Simulation summary

Formula & Space group & Case & Method & Remark & Result \\
\hline
Ti$_5$Ni$_3$Pd$_3$Al & Imm2, no. 44 & pressurized to 3 GPa & PBEsol & - & electronic density of states near the Fermi level (within about 0.4 eV) 1.067 states/eV per atom \\
Ti$_7$W$_5$ & Cmmm, no. 65 & under biaxial strain of +1.5% in the (001) plane & r2SCAN & - & electronic density of states near the Fermi level (within about 0.4 eV) 1.337 states/eV per atom; E$_{strained}$ − E$_{unstrained}$ 4.842 meV atom⁻¹; average in-plane stress (tensile positive) 3.342 GPa \\
Ba2SrY3Ag3Sn3 & Imm2 & +2% biaxial strain in the (100) plane & r2SCAN+rVV10 & - & electronic density of states near the Fermi level (within about 0.4 eV) 0.516 states/eV per atom; E$_{strained}$ − E$_{unstrained}$ 4.781 meV atom⁻¹; average in-plane stress (tensile positive) 1.310 GPa \\
Ti5NbAl2C4 & P3m1 & - & PBEsol & - & electronic density of states near the Fermi level (within about 0.4 eV) 0.333 states/eV per atom \\
ZrTiNi$_2$Ge$_2$ & Pmn2$_1$, no. 31 & constrained to the HfZrNi$_2$Ge$_2$ lattice & r2SCAN & doubtful: the average over energy may be far from the value at the Fermi level itself, and can even change the other way & electronic density of states near the Fermi level (within about 0.4 eV) 0.499 states/eV per atom \\
Pt$_6$GeSi$_2$ & Cmcm, no. 63 & - & r2SCAN & - & electronic density of states near the Fermi level (within about 0.4 eV) 0.257 states/eV per atom; E − E(Fmmm ordering) -4.810 meV atom⁻¹ \\
Al$_5$Te$_6$ & C2/m, no. 12 & - & HSE12s & - & electronic density of states near the Fermi level (within about 0.4 eV) 0.249 states/eV per atom \\
Sn4S5Se2Te & P3m1 & -1.5% uniaxial strain along [11-20] & SOGGA & - & electronic density of states near the Fermi level (within about 0.4 eV) 0.162 states/eV per atom \\
Nb3TiSi2Sn2 & P-3m1 & P-3m1 order with 5% unlike pairs & AM05 & - & electronic density of states near the Fermi level (within about 0.4 eV) 0.509 states/eV per atom \\
PuFe2Si2 & I4/mmm & - & r2SCAN+SOC & not the ground state & electronic density of states near the Fermi level (within about 0.4 eV) 1.169 states/eV per atom; largest atomic spin magnetic moment 4.533 μB; max. abs. orbital moment on a single atom 1.658 μB \\
Ir$_2$CoPt & P4mm, no. 99 & parallel (FM) spin order & LDA & - & electronic density of states near the Fermi level (within about 0.4 eV) 1.181 states/eV per atom; spin polarization near E$_F$ -11.19 %; largest atomic spin magnetic moment 1.232 μB \\
Zn$_2$In$_2$GaGe & P1, no. 1 & - & PBEsol & - & electronic density of states near the Fermi level (within about 0.4 eV) 0.356 states/eV per atom \\
Ag$_8$In$_3$Sb & R3m, no. 160 & - & PBEsol & doubtful: the k-mesh, or the interpolation on it, may be too coarse & electronic density of states near the Fermi level (within about 0.4 eV) 0.275 states/eV per atom \\
GaMgO$_{4}$V & Imma & - & r2SCAN+rVV10 & - & electronic density of states near the Fermi level (within about 0.4 eV) 0.268 states/eV per atom; spin polarization near E$_F$ 99.98 %; largest atomic spin magnetic moment 1.837 μB \\
CsCrS$_2$ & Immm, no. 71 & antiferromagnetic order between adjacent (001) planes & PBEsol & - & electronic density of states near the Fermi level (within about 0.4 eV) 0.746 states/eV per atom; largest atomic spin magnetic moment 0.346 μB; energy relative to the FM-initialized state 1.50 meV per Cr atom \\
Cd5Al2 & C2/c & - & r2SCAN & - & electronic density of states near the Fermi level (within about 0.4 eV) 0.325 states/eV per atom \\
Ru2Ir9Co & P4/mmm & +2.4% biaxial strain in the (001) plane, other dimensions held & r2SCAN & - & electronic density of states near the Fermi level (within about 0.4 eV) 0.914 states/eV per atom; spin polarization near E$_F$ -3.02 % \\
HfNb2Pd15Si3 & Cmmm & -1.6% uniaxial strain along [010] & PBEsol & - & electronic density of states near the Fermi level (within about 0.4 eV) 0.605 states/eV per atom; E$_{strained}$ − E$_{unstrained}$ 2.972 meV atom⁻¹; stress along the uniaxial loading direction (positive for tension) -4.061 GPa \\
HfZrTi$_2$Pd$_4$Cu$_4$In$_4$ & I$\bar{4}$2m, no. 121 & - & TASK & - & electronic density of states near the Fermi level (within about 0.4 eV) 0.417 states/eV per atom \\
Ti$_2$Sb & Pnma, no. 62 & - & LDA & - & electronic density of states near the Fermi level (within about 0.4 eV) 0.992 states/eV per atom \\
NiPd$_8$In$_5$ & Amm2, no. 38 & constrained to the NiAg$_8$In$_5$ lattice & SOGGA & - & electronic density of states near the Fermi level (within about 0.4 eV) 0.593 states/eV per atom \\
CuVO$_3$ & Im$\bar{3}$, no. 204 & under biaxial strain of -1% in the (001) plane & r2SCAN & - & electronic density of states near the Fermi level (within about 0.4 eV) 0.484 states/eV per atom; E$_{strained}$ − E$_{unstrained}$ 3.163 meV atom⁻¹; average in-plane stress (tensile positive) -5.101 GPa \\
Ir$_2$NiRhAl$_2$ & P4mm, no. 99 & pressurized to 5 GPa & revTPSS & - & electronic density of states near the Fermi level (within about 0.4 eV) 0.885 states/eV per atom \\
NbMoTi2O8 & C222 & -3% biaxial strain in the (001) plane & r2SCAN & doubtful: the average over energy may be far from the value at the Fermi level itself, and can even change the other way & electronic density of states near the Fermi level (within about 0.4 eV) 0.229 states/eV per atom \\